Simulation summary

With DFT (PBE), we obtain for K2NiF4-type RuSr2O4 a density of states within about 0.2 eV of the Fermi energy of 0.483 states/eV per atom, a spin polarization ratio near the Fermi energy of 11.33 % and a maximum spin magnetic moment on a single atom of 0.208 μB. Calculations on Cu2Au (Fm-3m, #225) with DFT (PBEsol) yield a density of states within about 0.2 eV of the Fermi energy of 0.287 states/eV per atom and a mean Fermi speed of 8.749 10⁵ m/s. With DFT (PBEsol), we obtain for Pt2PdRuGe4 (Pm, #6) (fixed RuPdNi2Ge4 cell) a density of states within about 0.2 eV of the Fermi energy of 0.340 states/eV per atom. Calculations on Pb2Si3C3Sn2 (R3m) (at 16 GPa) with DFT (r2SCAN) yield a density of states within about 0.2 eV of the Fermi energy of 0.260 states/eV per atom.